## Mg7In (C2/m)
DFT (LDA) results
N(E) within ~0.4 eV of EF: 0.419 states/eV per atom

## NbVMo2 (Fm-3m), neutral vanadium on the niobium site, 32 atoms per supercell
MS1 results
N(E) within ~0.4 eV of EF: 0.729 states/eV per atom

## Co2AlSi2 (P-3m1), point defect Mo_Al, 1 out of 6
r²SCAN+rVV10 results
N(E) within ~0.4 eV of EF: 0.308 states/eV per atom

## Pt4Pd3 (Immm), neutral Pd vacancy (next to 6 Pd and 6 Pt), 35-atom cell
DFT (r2SCAN) results
N(E) within ~0.4 eV of EF: 1.518 states/eV per atom

## TiNbSi2As2 (P4mm), point defect V_Si^0, 24 atoms per supercell
hybrid DFT (HSE06) results
N(E) within ~0.4 eV of EF: 0.291 states/eV per atom

## TaIr (P4/mmm), neutral H interstitial, 32-atom cell
hybrid DFT (HSE06) results
N(E) within ~0.4 eV of EF: 0.576 states/eV per atom

## W2Mo7Pt3 (Pm)
hybrid DFT (HSE06) results
N(E) within ~0.4 eV of EF: 0.638 states/eV per atom

## Pd13Pt2Au18 (P1), middle dopant pair
DFT-PBEsol results
N(E) within ~0.4 eV of EF: 0.798 states/eV per atom
pair association energy (negative favors association): 0.180 eV

## Nb3V8Mo (P3m1), point defect Ti_Nb (next to 4 Nb and 12 V), 1 out of 9
DFT-PBEsol results
N(E) within ~0.4 eV of EF: 0.930 states/eV per atom

## CaPd2Sn (Pmmn), neutral Pd-on-Sn antisite, 32-atom cell
r²SCAN+SOC results
N(E) within ~0.4 eV of EF: 0.402 states/eV per atom

## ZrCo4Au (F-43m), point defect V_Zr^0, 24 atoms per supercell
DFT (r2SCAN) results
N(E) within ~0.4 eV of EF: 0.935 states/eV per atom
spin polarization ratio near the Fermi energy: -54.23 %
total spin moment ms of the cell: 27.05 μ_B
maximum spin magnetic moment on a single atom: 1.923 μ_B

## TiAl2 (I41/amd), Sb substituting for Al (next to 8 Al and 4 Ti), 1 in 16
DFT (r2SCAN) results
N(E) within ~0.4 eV of EF: 0.478 states/eV per atom

## SrNiSi (P213)
hybrid DFT (HSE06) results
N(E) within ~0.4 eV of EF: 0.210 states/eV per atom

## Nb3WCN3 (P3m1), point defect O_N (site 1 of 3), 1 out of 12
DFT-PBEsol results
N(E) within ~0.4 eV of EF: 0.122 states/eV per atom

## delta′-dititanium nitride, point defect Rh_Ti, 1 out of 20
DFT (r2SCAN) results
N(E) within ~0.4 eV of EF: 0.551 states/eV per atom

## Ba2Zn2GeSn (P-6m2), point defect Bi_Sn, 1 out of 4
BEEF-vdW results
N(E) within ~0.4 eV of EF: 0.417 states/eV per atom

## AuAg2In (I-4m2), point defect Sn_In, 1 out of 8
r²SCAN+D3(BJ) results
N(E) within ~0.4 eV of EF: 0.278 states/eV per atom

## Ti4InGeC2 (P-6m2)
SCAN+rVV10 results
N(E) within ~0.4 eV of EF: 0.375 states/eV per atom

## beta-Ti3Au (Pm-3n), Pb substituting for Ti, 1 in 24
optB88-vdW results
N(E) within ~0.4 eV of EF: 1.150 states/eV per atom

## La4GeTe3 (Cmmm)
DFT-PBEsol results
N(E) within ~0.4 eV of EF: 0.468 states/eV per atom

## NbW3Mo2 (P4/mmm), point defect Hf_W (next to 8 W), 1 out of 12
SOGGA results
N(E) within ~0.4 eV of EF: 0.457 states/eV per atom

## Ba2MgCu3Sb4 (C222), point defect Li_Cu (4-fold site), 1 out of 9
DFT (r2SCAN) results
N(E) within ~0.4 eV of EF: 0.129 states/eV per atom

## Ti4N3 (Cmmm), point defect V_Ti^0 (4-fold site), 28 atoms per supercell
DFT-PBEsol results
N(E) within ~0.4 eV of EF: 0.410 states/eV per atom

## Hf3SnSe6Te2, point defect As_Te (next to 3 Hf) in a sheet, 1 out of 6
DFT (r2SCAN) results
N(E) within ~0.4 eV of EF: 0.178 states/eV per atom

## Lu3TlC (Pm-3m), point defect Cl_C, 1 out of 8
DFT-PBEsol results
N(E) within ~0.4 eV of EF: 0.275 states/eV per atom

## Pt6AgIn (P4/mmm), point defect V_In^0, 32 atoms per supercell
r²SCAN+SOC results
N(E) within ~0.4 eV of EF: 0.819 states/eV per atom

## YNb2Pd9 (P4/mmm), point defect Ta_Nb, 1 out of 8
hybrid DFT (HSE06) results
N(E) within ~0.4 eV of EF: 0.698 states/eV per atom

## W8Cr (I4/mmm), neutral Cr-on-W antisite (14-fold site), 27-atom cell
DFT (r2SCAN) results
N(E) within ~0.4 eV of EF: 0.516 states/eV per atom

## Ca2AuAg (Fm-3m), point defect Pd_Au, 1 out of 8
DFT (LDA) results
N(E) within ~0.4 eV of EF: 0.616 states/eV per atom

## Ba2CuO3 (Immm), Pt substituting for Cu, 1 in 5
DFT (r2SCAN) results
N(E) within ~0.4 eV of EF: 0.128 states/eV per atom

## Sr5Au2Ag (Fmmm), point defect In_Au (site 2 of 2), 1 out of 8
optB88-vdW results
N(E) within ~0.4 eV of EF: 0.690 states/eV per atom

## CuMn2S4 (Fd-3m), point defect N_S, with 6.25% nitrogen
DFT-PBEsol results
N(E) within ~0.4 eV of EF: 0.479 states/eV per atom
spin polarization ratio near the Fermi energy: -42.07 %
total spin moment ms of the cell: 20.46 μ_B
maximum spin magnetic moment on a single atom: 2.424 μ_B